{"compound": "NH3-assisted reaction of H2O with Si(SiH3)2F-H (Si cluster model) that breaks the Si–H bond in aqueous solution", "system": "3 added explicit waters, c(etchant) = 1 mol/L, along the associative path", "method": "ωB97M-V/C-PCM//B3LYP-D4", "remark": "this method missed its lab check", "Gibbs energy barrier at 25 °C (largest rise from the reactants or any minimum reached first) [kJ/mol]": 57.8, "log10 of the Eyring rate per bond in s⁻¹ (25 °C, 1 mol/L of etchant)": 2.7}
{"compound": "Si2H6 adsorbed on fluorinated bixbyite Y2O3(111), with 3.1 bridging F per nm²", "system": "coverage 0.52 per nm², intact", "method": "r2SCAN+rVV10", "remark": "some Bader basins are ill defined", "net Bader charge on the adsorbate [e]": 0.03}
{"compound": "2H-AlN", "system": "vacancy-beryllium pair (V_N–Be_Al), net magnetization 0 μB (q = +2), 1 μB (q = +1)", "method": "HSE", "remark": "such energies were too low in their lab check", "vertical emission energy if radiative (electron capture at charge +2) [eV]": 2.67, "vertical photoionization energy (electron release from charge +1) [eV]": 5.27, "vertical emission energy if radiative (hole capture at charge +1) [eV]": 0.32, "vertical photoionization energy (hole release from charge +2) [eV]": 2.93}
{"compound": "one Se atom on suspended single-layer 1H-MoS2 with one upper-face S replaced by O", "method": "transition-state theory on HSE06-D3(BJ) on r2SCAN+rVV10 geometries", "remark": "not checked against measurements; bonds of the sheet break open; new bonds form within the sheet; the atom probably desorbs more easily than it passes; rough, by a factor of ten or more; no tunnelling", "log10 of the rate of crossing the barrier through the sheet in s⁻¹ (from where it lands from above, 25 °C)": -97.3, "log10 of the rate of crossing the barrier through the sheet in s⁻¹ (from where it lands from above, 400 °C)": -36.5}
{"compound": "Zn_5/ZrN(100) (clean surface)", "system": "not reacted with the substrate", "method": "GGA-PBEsol", "remark": "the same calculation in r2SCAN+rVV10 missed its lab check; a larger cell may hold a lower, longer shape", "energy of the heaped or upright form less the flat-lying form [eV]": 0.23}
{"compound": "InAlP2 (space group P-4m2) with 12.5% of the Al atoms replaced by Be (1.4×10²¹ cm⁻³)", "system": "ordered alloy, periodically repeated neutral dopants, lattice constants fixed at the undoped r2SCAN values, no SOC", "method": "LAK on r2SCAN geometries", "remark": "not checked against measurements", "calculated band gap of the undoped host [eV]": 2.322}
{"compound": "4H-SiC", "space_group": "P6_3mc, no. 186", "system": "oxygen-silicon pair (O_i–Si_C), quasi-cubic C site, spin moment 1 μB in charge state +3 and 0 μB in charge state +2", "method": "HSE", "remark": "one charge is never the lowest (negative U); such values missed their lab check", "emission width at 0 K (electron capture at charge +3) [eV]": 0.42}
{"compound": "first transition state in the aqueous cleavage of the Si-O bond of Si(OH)3-OH by OH⁻", "system": "4 further explicit waters, etchant at 1 mol/L, associative path; at this point: Si-O forms", "method": "B3LYP-D4/C-PCM", "Si-O distance (bond to the leaving group) [Å]": 1.663, "magnitude of the imaginary frequency [cm-1]": 186, "Si-O distance (forming bond) [Å]": 2.360, "angle between the forming bond and the bond to the leaving group [degrees]": 80}
{"compound": "reaction Ru(acac)2(CO)2* + H* → Ru(acac)(CO)2* + Hacac* on Al/Ru-terminated RuAl(110)", "system": "Hacac: acetylacetone (enol), acac: acetylacetonate", "method": "optB88-vdW//rev-vdW-DF2", "remark": "this method puts whole depositions too far uphill", "reaction energy (each species adsorbed separately) [eV]": -0.73}
{"compound": "first intermediate in the aqueous oxidation of the Si-Si bond of SiH2(SiH3)-SiH3 (a cluster model of silicon) by HO2⁻", "system": "no further explicit waters, etchant at 1 mol/L, multistep oxidation; at this point: with the bond whole", "method": "ωB97M-V/SMD//B3LYP-D4", "Si-Si Wiberg bond order (bond to the leaving group)": 0.90, "intrinsic atomic orbital charge on the central Si [e]": 0.14, "intrinsic atomic orbital charge on the leaving Si [e]": 0.58}
{"compound": "low-cristobalite SiO2(101) carrying 4.9 single (Q³) SiOH groups per 100 Å²", "system": "reaction O-H* + Mg(EtCp)2 → O-Mg(EtCp)* + EtCpH (first ligand exchange), A_cell = 1.63 nm²", "method": "r2SCAN+rVV10", "highest occupied level of the slab (before the step, relative to vacuum) [eV]": -8.31, "lowest unoccupied level of the slab (before the step, relative to vacuum) [eV]": -1.60, "highest occupied level of the slab (after the step, with any gaseous product gone, relative to vacuum) [eV]": -5.99, "lowest unoccupied level of the slab (after the step, with any gaseous product gone, relative to vacuum) [eV]": -1.43}
{"compound": "β-Ga2O3", "space_group": "C2/m", "system": "Cd on Ga's site, on the Ga site with 6 O neighbours at a mean 2.00 Å, net spin 1 μB at charge 0 and 0 μB at charge -1", "method": "r2SCAN + one-dimensional multiphonon theory with HSE06 coupling", "remark": "the host also self-traps holes; from an extrapolated curve; near or past the s-wave limit, so it only shows fast capture; such values missed their lab check badly, and real capture can be far faster", "direct multiphonon capture cross-section at 300 K (hole capture at charge -1) [cm²]": 6.9e-13}